DFT results

Formula  Space group  System  Functional  Result  experiment
WMoP2Br2  P-6m2, #187  at 1 GPa  rev-vdW-DF2  V/N 18 Å³ per atom  -
CdCr2S4 thiospinel  -  spins ferromagnetic  LDA+U  net magnetization 0.9 μB per atom  CdCr2S4 (spinel, Fd-3m): saturation moment per atom 0.843 μB
Hf2Zr2Si3Ge  Pm, #6  +1.2% biaxial strain in the (001) plane  DFT (PBE)  N(E) within ~0.2 eV of E_F 0.268 states/eV per atom  -
ScBiAl2O6  R3, #146  +1.6% uniaxial strain along [0001], other dimensions held  DFT (PBE)  theoretical band gap E_g 3.1 eV  -
NbP  Fm-3m, #225  -  DFT (PBE)  N(E) within ~0.2 eV of E_F 0.756 states/eV per atom; isotropic shear modulus μ (Hill approximation) 78.98 GPa; E_Hill 205.3 GPa; C11 401.8 GPa; C12 55.33 GPa; C44 43.75 GPa  -
Ta2MoSi6  C222, #21  -  PW91  N(E) within ~0.2 eV of E_F 0.292 states/eV per atom  -
Y2ScInN4  I4/mmm  -2% biaxial strain in the (110) plane  mBJ  theoretical E_g^dir 1.553 eV  -
Ge2Sb2Te5  Cm, #8  +1.5% uniaxial strain along [001]  DFT (r2SCAN)  total energy per atom referenced to zero strain 1.159 meV/atom; uniaxial stress (tension positive) 0.777 GPa  -
Sc2BaSnO6  R3, #146  -  MACE-MPA-0 (machine-learned potential)  C44 45.54 GPa; Voigt-Reuss-Hill Poisson ratio ν_VRH 0.299; longitudinal sound velocity v_l (polycrystalline) 6.187 km s⁻¹; isotropic aggregate V_S 3.313 km s⁻¹; Debye temperature Θ_D from the average sound velocity 457.8 K  -
AlVO3  Pm-3m, #221  -  DFT (r2SCAN)  density ρ 4.504 g/cm3; avg. NN distance r_NN 1.946 angstrom; a 3.594 angstrom; average nearest-neighbor distance at the 12-coordinate V site 2.541 angstrom  -
lonsdaleite Ge  -  -1% biaxial strain in the (0001) plane  PBE+rVV10L  total energy per atom referenced to zero strain 2.413 meV/atom; average in-plane normal stress (+ tensile, − compressive) -1.656 GPa  -
Li3Co4BiO8  C2/m  -  PBE+U  maximum spin magnetic moment on a single atom 2.710 Bohr magnetons  -
VTaSiN  R3m, #160  at 1.5 GPa  DFT (PBEsol)  a 2.961 angstrom; c-axis lattice parameter 19.33 angstrom; density ρ 9.299 g/cm3; avg. NN distance r_NN 2.181 angstrom; average nearest-neighbor distance at the 3-coordinate Ta site 2.151 angstrom  -
CoNiSi  P63/mmc, #194  -  revPBE  V/N 11 Å³ per atom  -
SnSeS  P1, #1  -  PBE+D3(BJ)  longest Se bond length in the first coordination shell 2.734 angstrom  -
SbB2N3  P3m1, #156  -  WC  N(E) within ~0.4 eV of E_F 0.102 states/eV per atom  -